DFT results

Calculations on Ir(001) bonded to Sr-terminated SrZrO3(101) with r2SCAN+rVV10 yield an interfacial distance of 2.28 angstrom.
With r2SCAN+rVV10, we obtain for the cubic Au(110)/monoclinic BiScO3(010) interface (remark: this method failed a lab check: work of separation) a work of separation of 1.04 J/m2.
With r2SCAN+rVV10, we obtain for the rhombohedral NiS(11-20)/cubic HfMo2(100) interface a work of separation of 4.34 J/m2, a d_min (film–substrate) of 2.29 angstrom and a contact potential Vc of 2.07 eV.
With r2SCAN+rVV10, we obtain for the cubic Pt(100)/monoclinic SrNb2O6(101) interface a d_min (film–substrate) of 2.03 angstrom and an interface dipole of 0.673 eV.
Calculations on the cubic C(100)/hexagonal AgAlO2(11-20) interface with r2SCAN+rVV10 yield a work of separation of 1.84 J/m2, a d_min (film–substrate) of 1.44 angstrom and an interface dipole of 1.27 eV.
Calculations on Pm-3m Cu3Au(100) on Cmcm ZrSi(010), fit 2 with r2SCAN+rVV10 yield a work of separation of 3.43 J/m2, a d_min (film–substrate) of 2.37 angstrom and a contact potential Vc of -0.0253 eV.
Calculations on the tetragonal InGaAs2(112) [zincblende (110)]/cubic BaSnO3(110) interface, coincidence cell 3 with r2SCAN+rVV10 yield a work of separation of 1.31 J/m2, a d_min (film–substrate) of 1.93 angstrom and an interface dipole of 0.583 eV.
With r2SCAN meta-GGA, we obtain for Cu2AlBSe4 (I-4, tetragonal) a bulk modulus B of 83 GPa.